compound, space group, theory, remark, result
Ti₃TaRe₂Pd₂, P4/nmm, DFT (PBE), -, net magnetization 0.00 μ_B/atom
CuScSe₂, P3m1, r2SCAN+rVV10, the crystal is unstable, energy cost of selenium loss to the elemental solid 0.37 eV per Se atom